Computed values

| Crystal | Symmetry | System | Theory | Remark | Result |
|---|---|---|---|---|---|
| cubic Cs₂LiInCl₆ | Fm3̄m | - | TPSS | doubtful | harmonic average of the effective mass of holes over crystal directions 1.537 m_e |
| tetragonal Ba₂CdSe₂F₂ | P4̄m2 | strained +1.2% in shear between [100] and [001] | DFT-PBEsol | - | average electron effective mass 0.29 m_e |